Calculated properties

According to rev-vdW-DF2, solid Zr(C8H9)(C7H7) (C8H9 has SMILES C=CCc1ccc[cH-]1, C7H7 has SMILES C1=CC=C[CH-]C=C1) (disordered molecular crystal modeled as ordered, space group P21/c, 4 formula units in the primitive cell) has a d_avg(Zr–C) of 2.414 Å, a minimum intermolecular C–H distance of 2.55 Å, a nearest H–H distance between neighbouring molecules of 2.24 Å and a nearest C–C distance between neighbouring molecules of 3.57 Å.